NbCoP (niobium cobalt phosphide) in P-62m was studied in r2SCAN, where its unit cell dimension a equals 6.033 angstrom, its lattice constant c equals 3.630 angstrom, its volumetric mass density equals 7.959 g/cm³, its nearest-neighbor distance averaged over all atoms equals 2.346 angstrom and its closest atom–atom distance equals 2.271 angstrom.

Within r2SCAN, a P dopant on a N site (next to 2 Ga and 2 In) in In3Ga2AlN6 (indium gallium aluminum nitride) in P2 (1 in 12) is found to have a unit cell dimension a of 4.855 angstrom, a b of 4.812 angstrom, a lattice constant c of 7.528 angstrom, an average distance from the dopant site to its 4 nearest neighbors of 2.310 angstrom and a change in average atomic volume of 4.886 %.